First-principles data

* amorphous InGaZnO4 of low density (5.53 g/cm³), In atom (bonded to 5 O at 2.00 to 2.61 Å), defect-free, quenched sample 3: r2SCAN (remark: such values missed their lab check, which had only other elements; a learned potential made the glass; the sign means little, as η is near 1) quadrupole coupling constant C_Q of ¹¹⁵In 374 MHz, ηQ 0.96
* single N-for-S substitution at an inner site of unsupported monolayer TiS3: r²SCAN+rVV10 (remark: such values missed their lab check) charge-state transition level (+1/0) referenced to the VBM -0.35 eV, charge-state transition level (+1/0) under the CBM 0.87 eV, (+1/0) transition level referenced to vacuum -5.94 eV, charge-state transition level (0/−1) referenced to the VBM 0.47 eV, charge-state transition level (0/−1) under the CBM 0.05 eV, (0/-1) transition level referenced to vacuum -5.12 eV
* aqueous reaction of HF2⁻ and NH4⁺ with SiF3-NHSiH3 (a model cluster for Si3N4) that breaks the Si–N bond, 1 M pre-complexed etchant, +3 explicit H2O, associative route: r²SCAN-D4/SMD//B3LYP-D4 (remark: this method missed its lab check; no saddle was found, so a constrained structure stands in for it) fourth transition-state free energy with respect to infinitely separated reactants (silicon–nitrogen bond cleavage, 25 °C) -51.5 kJ/mol
* Sr-doped polar orthorhombic ZrO2 (Pca2₁) with Sr on 6.25% of cation sites and charge-compensating vacancies on 3.12% of O sites, fully relaxed, one Zr30Sr2O62 SQS, uniform shift-across (SA) switching path through Pbcm, O passing through the cation planes: r²SCAN+rVV10 (remark: this method missed its lab check; real films switch at far lower fields) Ec (intrinsic, max. path slope, forward) 15.1 MV/cm, ideal coercive field from the steepest point of the switching energy profile, backward 15.1 MV/cm
* O vacancy in the vicinity of the a-InGaZnO4/a-SiO2 interface (model no. 2), 5.4 Å into the amorphous SiO2 from interface 1, total charge 0, reaction: Si-Si + H2S → Si-SH + H-Si: RPBE (remark: one path at one site in one model; an end point may not be fully relaxed; more than one step, with one saddle converged; not checked against measurements) ETS − E(site⁰) − E(H2S, gas) 2.86 eV
* bare AlN (10-10) substrate, C atom (in C4H13N2Si; bonded to 3 H and N; one of 4 alike) of reacted SiH(NMe2)3 (split into C4H13N2Si (on Al and N) and C2H6N (on Al)), 1.08 nm⁻² coverage: PBEsol ΔSCF on r²SCAN+rVV10 geometries (remark: its lab check passed, but had no case like this; other products may be lower) C 1s XPS binding energy referred to the vacuum level of the surface before adsorption and calibrated to a single measured peak 290.85 eV
* amorphous Si3N4 with 4.3 NH2 and 4.3 NH per nm², reaction [C7H5O2]* + Ru(tmm)(CO)3 → [C7H5O2]Ru(tmm)(CO)2* + CO (Ru(tmm)(CO)3 = tricarbonyl(trimethylenemethane)ruthenium) at a full inhibitor layer of benzoic acid (bound by PhCOOH + NH2* → C7H5O2* + NH3; 4.3 per nm²), 1.16 nm² cell: rev-vdW-DF2//r²SCAN+rVV10 (remark: not checked against measurements; from a constrained structure, not a true saddle; its edge-sharing tetrahedra may be unusually reactive; one patch of a glass that a learned potential made; the slab has a lower form) TS energy relative to separated reactants 5.15 eV, barrier height measured from the adsorbed state 5.60 eV
* gas-phase dissociative electron attachment e⁻ + TiCpF2 → TiF2⁻ + Cp: r²SCAN-D4//ωB97X-D3(BJ) (remark: not checked against measurements) 0 K thermochemical limit for the reaction 3.28 eV
* tetragonal niobium trialuminide (Al3Nb) (#139), magnesium on the niobium site, D0₂₂ phase: PBEsol (remark: not checked against measurements; may not be converged with the cell's size) formation energy relative to the most stable Mg site in the extreme Al-rich limit, where a native defect has zero formation energy 0.00 eV, formation energy relative to the most stable Mg site in the extreme Nb-rich limit, where a native defect has zero formation energy 2.94 eV, E_f − E_f,min for Mg sites at mid-range chemical potentials 0.89 eV
* bare W(110), reaction [CH3S]* + HfCl4 → Cl* + [CH3S]HfCl3 at a full inhibitor layer of methanethiol (bound by MeSH → CH3S* + ½ H2; 8.1 per nm²), 1.48 nm² cell, gas at 10 Pa: transition-state theory on rev-vdW-DF2//r²SCAN+rVV10 (remark: not checked against measurements; from a constrained structure, not a true saddle; the final products' energy is unknown; with estimated vibrations) lg(r_net / s⁻¹) per site, competing pathways excluded, T = 150 °C -21.8, lg(r_net / s⁻¹) per site, competing pathways excluded, T = 250 °C -17.9, lg(r_net / s⁻¹) per site, competing pathways excluded, T = 350 °C -15.2
* near-interfacial V_O defect with one N atom added, a-Al2O3 on a-InGaZn4O7, distance from interface 1 into the amorphous InGaZn4O7: 2.2 Å: TASK (remark: one site in one model; the same calculation in HSE06 missed its lab check) 0/-1 trap level above the valence band edge of amorphous InGaZn4O7 1.10 eV
* non-crystalline SiOₓ of composition x = 1.5 (Si44O66 cell), reaction Si-O + H2O → Si-OH + H-O of one molecule with one Si-O bond, at one 1.65 Å bond picked for a low transition state, with the attacked Si bonded to 3 O and 1 Si, and the leaving O to 2 Si at an angle of 121° to the bond, at the transition state: r²SCAN+rVV10 (remark: the glass is a bond-switching model; the highest of 2 saddles) imaginary wavenumber ν̃‡ with the spectator glass atoms fixed 612 cm⁻¹, separation between the Si under attack and the departing O 1.85 Å, distance of the molecule's oxygen atom from the attacked silicon atom 1.84 Å, O–H distance (O from the molecule, H the transferred atom) 1.42 Å, distance d(O–H) between the leaving and transferred atoms 1.08 Å
* ZnCl* → Zn* + Cl* on Ru(0001): rev-vdW-DF2 (remark: this method missed its lab check; the top lies below the separated reactants or products) activation barrier relative to the adsorbed reactant -0.01 eV
* monoclinic HfO2 (P21/c), Sr on Hf's site next to interstitial H, net spin 1 μB at charge -2 and 0 μB at charge -3: HISS (remark: one charge is never the lowest (negative U); the pair isn't bound at some charges; one vibration describes it poorly; such values missed their lab check) Huang–Rhys factor in charge state -2, starting from the geometry of charge state -3 63, ħΩ (charge -2, -2/-3 configuration coordinate) 27 meV, Huang–Rhys factor in charge state -3, starting from the geometry of charge state -2 65, ħΩ (charge -3, -2/-3 configuration coordinate) 33 meV, emission linewidth at 0 K for electron capture by the -2 charge state 0.59 eV
* freestanding rutile-type TiO2 (P42/mnm) nanosheet with (101) faces and a thickness of 6 cation layers, under -2% biaxial strain, clean surfaces: LDA on r²SCAN+rVV10 geometries (remark: not checked against measurements; these methods wrongly put other TiO2 phases below rutile) energy relative to the bulk rutile (P42/mnm) phase without strain 354.9 meV per cation, energy of the equally strained crystal that it was cut from relative to the bulk rutile (P42/mnm) phase without strain 6.6 meV per cation
* the gas-phase reaction Co(CO)4 → Co(CO)3 + CO: a collision-limit estimate on CCSD(T)//PBE0-D3(BJ) (remark: not checked against measurements) upper-bound log10 k(p→∞) at 200 °C, with k in s⁻¹ 2.2, upper-bound log10 k(p→∞) at 300 °C, with k in s⁻¹ 4.9, upper-bound log10 k(p→∞) at 400 °C, with k in s⁻¹ 6.8
* one added water molecule (whole or as two hydroxyls) in amorphous Ga-Zn oxide (Ga:Zn = 1:2), at a site beside a void where it rests at charge 0 as two hydroxyls, with O bonded to Ga at 1.87 Å, Zn at 1.98 Å, and O bonded to Zn at 1.95 Å, Zn at 2.03 Å, Zn at 2.05 Å: r2SCAN (remark: a learned potential made the glass; not checked against measurements, and a related check on crystals missed; one site in one model; includes a lasting rearrangement of the glass) E(2 OH) − E(intact molecule) -0.74 eV
* gaseous AlH2(NiPr2), name: (diisopropylamido)dihydridoaluminium: ωB97M-V without VV10//ωB97X-D3(BJ) (remark: not checked against measurements) isotropic static electronic polarizability 16.7 Å³
* bare NiAl (110) substrate, C atom (bonded to O and Ni, and to Ni of the surface; one of 2 alike) of intact adsorbed Ni(CO)4, 1.08 nm⁻² coverage: r²SCAN ΔSCF on r²SCAN+rVV10 geometries (remark: not checked against measurements; partly dissociated, with a bond stretched by over 18%; at best metastable, as a reacted form is lower) binding-energy shift ΔEb of the C 1s photoemission peak after adding the work function of the surface without adsorbates, taking C attached to O and Ni in gas-phase Ni(CO)4 as zero -3.12 eV, initial-state part of the C 1s shift (relative to C bonded to O and Ni in gaseous Ni(CO)4, after adding the adsorbate-free surface's work function) 0.30 eV, final-state (screening) part of the C 1s shift (relative to C bonded to O and Ni in gaseous Ni(CO)4, after adding the adsorbate-free surface's work function) -3.42 eV
* aqueous-phase reaction between HF and Si(OH)3(NHSiF3) forming SiF4 and Si(OH)3(NH2), undissociated solutes at 1 mol L⁻¹ in pure water, no explicit solvent molecules: LC-ωPBE-D3(BJ)/SMD//B3LYP-D4 (remark: checked against only a few measurements; the continuum hydrates HF too weakly) Gibbs free energy of reaction at 25 °C -37.7 kJ/mol
* loss of one H atom from adsorbed AlH3 to the Al/Sc-terminated Al3Sc(111) surface, leaving AlH2* and H*: rev-vdW-DF2 transition-state Al–H bond length for the bond being broken 2.13 Å, transition-state imaginary-mode wavenumber with immobile slab atoms, sign dropped 62 cm⁻¹, Bader charge on the adsorbate in the transition state (net) -1.04 e, ZPE correction to the forward barrier -0.03 eV
* t-PbTiO3(001) (space group P4mm) between VN(001) electrodes in short circuit, 17 cation planes thick, ending in TiO2, rock-salt VN strained to fit the film, abrupt single-domain model: PBEsol with a finer k-mesh on r²SCAN+rVV10 geometries (remark: the same calculation in HSE06 missed its lab check; the electrode is strained by up to 5.3%; sensitive to the k-mesh; carriers spilled into the film in r2SCAN+rVV10, so barriers and fields reflect a pinned band edge, not the interface) n-type SBH (polarization away from the interface) 0.32 eV, EC − EF at the interface that the polarisation points towards -0.39 eV, hole barrier Φh at the interface with negative bound polarization charge 1.32 eV, Φp (P pointing toward the interface) 2.02 eV
* silicon substituted on the hafnium site at the 180° domain wall on (110) in ferroelectric Pca2_1 Hf0.5Zr0.5O2, with the tetragonal pattern reversed and the polar layers in register, cations ordered in planes that alternate along c, charge 0, defect at (0, 0, 0) of the non-polar parent's cell, one defect per 74 Å² of wall, wall moving with oxygen crossing the cation plane: HSE06 on r²SCAN+rVV10 geometries (remark: not checked against measurements; depends on the cell's width) highest overall energy barrier for domain-wall motion past the defect in the easier direction 0.926 eV, highest overall energy barrier for domain-wall motion past the defect in the harder direction 1.164 eV, domain-wall motion barrier without the defect, for the same wall area 0.283 eV
* gas-phase ion-pair formation e⁻ + NiF(dmamp) → NiF⁻ + dmamp⁺ (rearranged) + e⁻, dmamp: 1-dimethylamino-2-methyl-2-propoxo: r²SCAN-D4//ωB97X-D3(BJ) (remark: not checked against measurements; a ground state's spin is unsure) 0 K thermochemical limit for the reaction 8.06 eV